According to PBE+D3, a sheet of Bi2S3 has an electron affinity of 5.43 eV.
At the r2SCAN+rVV10 level, a 2D slab of boron nitride (double layer, 180° relative rotation, N facing a hollow of the other layer) shows an electron affinity of 1.29 eV.
According to r2SCAN+D3(BJ), a 2D slab of gallium(II) sulfide has an electron affinity of 3.73 eV.
At the HSE03 level, a 2D slab of BiSbSeTe₂ (remark: doubtful) shows an electron affinity of 4.36 eV.
At the r2SCAN+D3(BJ) level, a 2D slab of gallium selenide (double layer, 180° relative rotation, Se facing a hollow of the other layer) shows an electron affinity of 3.66 eV.
At the optB88-vdW level, a 2D slab of tungsten disulfide (double layer, 180° relative rotation, S facing a hollow of the other layer) shows an electron affinity of 4.16 eV.
According to LDA+SOC, a 2D slab of zirconium disulfide (parallel-stacked bilayer, S on top of Zr) has an electron affinity of 5.73 eV.
At the rSCAN level, a sheet of MoS2 (two layers, turned 180°, S over S) shows an electron affinity of 4.28 eV.
At the HSE level, a 2D slab of platinum diselenide (bilayer, parallel stacking, Se above subsurface Se) shows an electron affinity of 4.57 eV.
At the HSE03 level, a sheet of Sc2SeTe2 (two layers, turned 180°, Te over Se) (remark: doubtful) shows an electron affinity of 4.67 eV.
According to revTPSS, a 2D slab of boron phosphide (double layer, 180° relative rotation, B facing a hollow of the other layer) has an electron affinity of 4.19 eV.
At the HSE06@PBE level, a 2D slab of WSTe (remark: doubtful) shows an electron affinity of 2.73 eV.